Calculated properties

monoclinic O2Zr in P2_1/c, no. 14, Al–N defect pair (Al_{Zr}–N_{O}), charge -1, spin 1/2, on the O site with 3 Zr at a mean 2.09 Å, about C1 symmetry, nucleus: O with 3 Zr at 2.05 to 2.16 Å, 2.82 Å from the atom with the most spin / HSE06 (remark: this charge is never the stable one) / oxygen-17 hyperfine interaction tensor eigenvalue closest to zero: -5.59 MHz / ¹⁷O principal hyperfine coupling constant (middle by magnitude): -5.84 MHz / ¹⁷O principal hyperfine coupling constant (largest in magnitude): -20.7 MHz / core spin-polarisation contribution to A_iso(¹⁷O): 3.98 MHz